First-principles data

SrPt3O6 in Cmmm by DFT-r2SCAN -> crystallographic density Dx 10.33 g/cm³, decomposition energy ΔEd (compound minus competing phases) 27 meV/atom, cohesive energy per atom 4.76 eV atom⁻¹
Cu2CoSiO5 in C2/m by r2SCAN+U -> crystallographic density Dx 4.74 g/cm³, decomposition energy ΔEd (compound minus competing phases) 23 meV/atom
Nd2RhAg in P21/m by DFT-r2SCAN -> crystallographic density Dx 8.37 g/cm³, decomposition energy ΔEd (compound minus competing phases) -7 meV/atom, N(EF) 0.69 per eV per atom
LuBiO3 in R3c by DFT-r2SCAN -> crystallographic density Dx 9.41 g/cm³, decomposition energy ΔEd (compound minus competing phases) 42 meV/atom, cohesive energy per atom 5.56 eV atom⁻¹
LaAgIn5 in P4/mmm by DFT-PBEsol -> crystallographic density Dx 7.81 g/cm³, decomposition energy ΔEd (compound minus competing phases) 8 meV/atom, N(EF) 0.46 per eV per atom
BiCoO3 in Pnma by DFT-r2SCAN -> crystallographic density Dx 9.63 g/cm³, cohesive energy per atom 4.31 eV atom⁻¹
CdSbO3 in R3 by DFT-r2SCAN -> crystallographic density Dx 6.93 g/cm³, decomposition energy ΔEd (compound minus competing phases) 120 meV/atom, cohesive energy per atom 3.77 eV atom⁻¹
La3Al2 in P42/mnm by DFT-r2SCAN -> crystallographic density Dx 5.19 g/cm³, decomposition energy ΔEd (compound minus competing phases) 58 meV/atom, cohesive energy per atom 4.12 eV atom⁻¹, N(EF) 0.91 per eV per atom
Hf3Zr2N4 in C2/m by DFT-r2SCAN -> crystallographic density Dx 10.90 g/cm³, decomposition energy ΔEd (compound minus competing phases) 44 meV/atom, cohesive energy per atom 7.24 eV atom⁻¹, N(EF) 0.33 per eV per atom
CdZn3Se4 in I-42m by r2SCAN+rVV10 -> crystallographic density Dx 5.45 g/cm³, decomposition energy ΔEd (compound minus competing phases) 7 meV/atom, cohesive energy per atom 2.94 eV atom⁻¹
CuMg4O2(AsO4)2 in P-1 by r2SCAN+U -> crystallographic density Dx 3.76 g/cm³, decomposition energy ΔEd (compound minus competing phases) 71 meV/atom
KSrVO4 in Pnma by r2SCAN+rVV10 -> crystallographic density Dx 3.79 g/cm³, decomposition energy ΔEd (compound minus competing phases) -41 meV/atom, cohesive energy per atom 5.66 eV atom⁻¹
Ba7In3O2 in Cmmm by DFT-r2SCAN -> crystallographic density Dx 5.52 g/cm³, decomposition energy ΔEd (compound minus competing phases) 8 meV/atom, cohesive energy per atom 3.52 eV atom⁻¹, N(EF) 0.54 per eV per atom
antiperovskite Sc3InC in Pm-3m by DFT-r2SCAN -> crystallographic density Dx 4.63 g/cm³, decomposition energy ΔEd (compound minus competing phases) -176 meV/atom, cohesive energy per atom 5.22 eV atom⁻¹, N(EF) 0.07 per eV per atom
ordered Mg0.25Zn0.75O in Cm by r2SCAN+rVV10 -> crystallographic density Dx 5.04 g/cm³, decomposition energy ΔEd (compound minus competing phases) 31 meV/atom, cohesive energy per atom 4.26 eV atom⁻¹
LiFeGe2O6 in C2/c by r2SCAN+U -> crystallographic density Dx 4.63 g/cm³, decomposition energy ΔEd (compound minus competing phases) 13 meV/atom
TaCo3Ga2 in P-3m1 by DFT-PBEsol -> crystallographic density Dx 11.16 g/cm³, decomposition energy ΔEd (compound minus competing phases) 18 meV/atom, N(EF) 0.26 per eV per atom
Fe3PaO8 in Cmmm by r2SCAN+U -> crystallographic density Dx 6.33 g/cm³, decomposition energy ΔEd (compound minus competing phases) 160 meV/atom
B4 MgSe by DFT-r2SCAN -> crystallographic density Dx 3.27 g/cm³, decomposition energy ΔEd (compound minus competing phases) -730 meV/atom, cohesive energy per atom 3.60 eV atom⁻¹; vs observed: MgSe (phase not stated): cohesive energy = 662 kJ/mol, or 3.43 eV per atom (heats of formation); MgSe (rock salt, Fm-3m): density = 4.2 g/cm³
wurtzite-stannite Cu2HgSiS4 by r2SCAN+rVV10 -> crystallographic density Dx 5.30 g/cm³, decomposition energy ΔEd (compound minus competing phases) -5 meV/atom, cohesive energy per atom 3.76 eV atom⁻¹; vs observed: density = 5.218 g/cm³ (wurtz-stannite, 300 K, X-ray)
Sm5Zn in Cmcm by DFT-r2SCAN -> crystallographic density Dx 7.37 g/cm³, N(EF) 0.97 per eV per atom
Ni2MnTe3 in P21/m by r2SCAN+rVV10 -> crystallographic density Dx 6.98 g/cm³, decomposition energy ΔEd (compound minus competing phases) 49 meV/atom, cohesive energy per atom 3.75 eV atom⁻¹, N(EF) 0.62 per eV per atom
TaCoGe in Pnma by DFT-PBEsol -> crystallographic density Dx 12.69 g/cm³, decomposition energy ΔEd (compound minus competing phases) 53 meV/atom, N(EF) 0.24 per eV per atom
NiSi2 in Fm-3m by DFT-r2SCAN -> crystallographic density Dx 4.89 g/cm³, decomposition energy ΔEd (compound minus competing phases) -29 meV/atom, cohesive energy per atom 5.01 eV atom⁻¹, N(EF) 0.27 per eV per atom; vs observed: density = 4.803 g/cm³ (cubic)